1. amorphous SiO2 with 4.1 OH per nm², etch step (*O)3SiF + HF(g) + H2O(g) → (*O)2SiF2 + *OH + H2O(g) (HF breaking the Si-O back bond, with H2O as the proton's relay), at a site where one Si atom starts bonded to F at 1.59, O at 1.60, O at 1.62, O at 1.63 Å, 1.45 nm² cell: ωB97M-V//r²SCAN+rVV10 with a CCSD(T) cluster correction (remark: not checked against measurements; one patch of a glass that a learned potential made; one site of one small amorphous model; the reference surface relaxed to a lower form; the surface is metastable, as it has a lower form) coadsorption energy of the two molecules before reaction (negative = bound) -1.18 eV, reaction energy from the separated reactants to the separated products -1.03 eV, reaction energy before product desorption, relative to the separated reactants -1.60 eV
2. the aqueous cleavage of the Sn-O bond of Sn(OH)3-OSn(OH)3 (a cluster model of SnO2) by oxalic acid, 3 further explicit waters, etchant at 1 mol/L, a path on which the metal first binds the new group: ωB97M-V/SMD//B3LYP-D4 (remark: this method missed its lab check; rough, as its top isn't a saddle; the metal has fewer neighbors than in many solids, so may react far more easily than its film; the metal may hold too few waters; ωB97M-V's barriers on metals are below measured ones; forms with a further bridge, which can be much lower, were left out) Gibbs energy of activation at 25 °C taken as the largest increase from the reactants or any preceding minimum 54.9 kJ/mol, log₁₀(k_TST/s⁻¹) per bond (25 °C, [etchant] = 1 M) 3.2
3. clean ruthenium (0001) surface, RuO4 adsorbed on a full inhibitor layer of thiophene (bound by thiophene → C4H4S*; 2.5 per nm²), lateral cell area: 1.57 nm²: optB88-vdW//r²SCAN+rVV10 (remark: not checked against measurements) energy change on adsorption of the intact molecule (negative if bound) -2.71 eV
4. a-Al2O3 with surface OH (rearranged structure) after OH → Br exchange at 5.4 sites/nm², reaction OH(surface) + HBr(g) → Br(surface) + H2O(g), lateral cell area of 1.11 nm²: r²SCAN+rVV10 (remark: not checked against measurements; a rebuilt layer, which a real surface needn't reach; one patch of a glass that a learned potential made) coverage-averaged reaction energy, 0 → this coverage 0.06 eV, avg. reaction energy, initial coverage 3.6 nm⁻², final coverage as stated 0.48 eV
5. oxygen vacancy in W(110)/a-Al2O3/W(110) stack, 3-fold Al-coordinated site in a-Al2O3, 3.7 Å from the electrode's outermost plane at interface 1, 8.8×10¹³ cm⁻²: HSE (remark: one site in one model) smallest Al-Al separation across the vacancy 2.65 Å
6. OH-terminated m-HfO2(-111) (terminal OH: 2.3 nm⁻², bridging OH: 2.3 nm⁻²), surface O atom (bonded to 2 Hf, and to Si of the adsorbate; 0.6 Å below the adsorbate-free surface's top heavy atom) beside the adsorbed product of the step O-H* + SiMe3(NMe2) → O-SiMe3* + HNMe2, 0.76 nm⁻² coverage: HSE06 ΔSCF on r²SCAN+rVV10 geometries (remark: its lab check passed, but had no case like this; the product may have lower forms) O 1s core ionization energy (relative to the vacuum level of the surface with no adsorbate, calibrated using one experimental peak) 536.08 eV, ΔE_B(O 1s) relative to the substrate line 0.88 eV
7. tetragonal Al2Cu (space group I4/mcm), self-supporting film (orientation (100), thickness 2.9 nm), 29 atomic planes, both surfaces truncated at the Al plane 1.09 Å above the next Al plane, current in the [010] direction at 300 K: PBEsol on rescaled r²SCAN geometries (remark: not checked against measurements) ballistic conductance divided by width (G_b/W) 28.3 G₀/nm, ballistic conductance per unit area 0.756 ×10¹⁵ S/m², ballistic conductance per area normalized to the bulk value 0.792, conductivity normalised by its bulk value at the same constant τ 0.662
8. a-Na2Si2O5, reaction Na-O + H2O → Na-OH + H-O of one molecule with one Na-O bond, one representative site: d(Na–O) = 2.33 Å, attacked Na neighbors 5 O, leaving O neighbors 1 Si + 3 Na, ∠Na–O–X = 94°, 101°, 113° from this bond: r²SCAN+rVV10 (remark: not checked against measurements; a learned potential made the glass; other bonds change too; the search is unsure in glasses with a metal) reactant complex energy with respect to the isolated molecule and the empty glass -0.89 eV
9. gas-phase ion-pair formation e⁻ + InMeEt → InMe⁺ + C2H5⁻ + e⁻: CCSD(T)//ωB97X-D3(BJ) (remark: not checked against measurements) minimum energy thermochemically required for the reaction at 0 K 8.49 eV
10. Si–N bond cleavage by aqueous HF2⁻ in the silicon nitride cluster model Si(NH2)3-NH2, 3 extra explicit H2O, [etchant] = 1 M, associative pathway: ωB97M-V/SMD//B3LYP-D4 (remark: this method missed its lab check) electronic energy of the reactant complex relative to the isolated reactants -54.2 kJ/mol, E_el(TS1, Si-F formation) − E_el(separated reactants) -40.7 kJ/mol, electronic energy of formation of the first intermediate (adduct) from the isolated reactants -104.7 kJ/mol, ΔE_el(separated reactants → adduct IM2) -106.0 kJ/mol, TS2 electronic energy (Si-N bond breaks, vs. free reactants) -75.9 kJ/mol, E_elec(PC) rel. to isolated reactants -144.8 kJ/mol
11. gas-phase dissociation Ru(Me-amd)(CO)2 → Ru(CO)2 + Me-amd, Me-amd: N,N'-dimethylacetamidinato: ωB97M-V//ωB97X-D3(BJ) (remark: not checked against measurements) ΔE_diss(0 K) 4.01 eV
12. CH3C(CH2)(CH3)N(a) → CH3C(CH3)N(a) + CH2(a) on the molybdenum (321) surface: harmonic transition-state theory on r²SCAN+rVV10//rev-vdW-DF2 (remark: the same calculation in rev-vdW-DF2 missed its lab check on barriers) log10 of the forward rate coefficient in s⁻¹ at 200 °C 5.6, log10 of the forward rate coefficient in s⁻¹ at 300 °C 7.1, log10 of the forward rate coefficient in s⁻¹ at 400 °C 8.1, log10 of the reverse rate constant in s⁻¹ at 300 °C, per site at unit coverages 6.2
13. the gas-phase reaction Al(C2H5)Br2 → Al(C2H5)Br + Br: a collision-limit estimate on CCSD(T)//PBE0-D3(BJ) with Lindemann falloff (remark: not checked against measurements) upper bound on the rate constant as log10(k/s⁻¹), 300 °C, 100 Pa N2 -21.3
14. amorphous InGaZnO4 of low density (5.53 g/cm³), O atom (bonded to 1 In, 1 Ga and 2 Zn; 2.57 Å from the defect) at an O vacancy (charge 0; the missing O was bonded to 3 In and 1 Zn; nearest metals In at 1.7 Å, Zn at 2.0 Å, In at 2.5 Å, In at 2.9 Å and In at 2.9 Å): LAK on r²SCAN geometries (remark: such values missed their lab check; a learned potential made the glass) NQCC C_Q for ¹⁷O -2.87 MHz
15. amorphous silicon oxycarbide with 9% C and no H (modelled as Si42C10O64), one H2 molecule, at one cell's bottleneck, in a ring of 7 Si and 7 O atoms, centred 2.3 Å from the nearest atom of the undisturbed glass, closest contact H to O 2.21 Å: transition-state theory on r²SCAN+rVV10 (remark: not checked against measurements; the glass is a bond-switching model; uncertain by an order of magnitude or more; a real film may be far more permeable) log10 permeability coefficient (mol m⁻¹ s⁻¹ Pa⁻¹) for that cell at 25 °C, dilute gas -18.1, log10 permeability coefficient (mol m⁻¹ s⁻¹ Pa⁻¹) for that cell at 200 °C, dilute gas -16.3, log10 permeability coefficient (mol m⁻¹ s⁻¹ Pa⁻¹) for that cell at 400 °C, dilute gas -15.3, log10 permeability coefficient (mol m⁻¹ s⁻¹ Pa⁻¹) for that cell at 900 °C, dilute gas -14.2
16. gas-phase atomization of TiS to Ti + S: B2GP-PLYP-D3(BJ)//ωB97X-D3(BJ) (remark: not checked against measurements; a ground state's spin is unsure) ΔE_diss(0 K) 4.51 eV